Calculations on KCr5O8 (C2/m) with r2SCAN+SOC yield a MAE per unit volume of 0.017 MJ/m³ and a magnetic anisotropy energy (MAE) of 0.0034 meV per magnetic atom.